Calculated properties

Crystal & Functional & Remark & Electron barrier [eV] & Hole barrier [eV] \\
\hline
TiSi on InGaAs2(110) & r2SCAN with HSE06 band edges & this method failed a lab check: a barrier's change between two contacts on one III–V crystal; this method failed a lab check: a barrier's change between two nitrides or other such compounds on Si or Ge & -0.0641 & 0.583 \\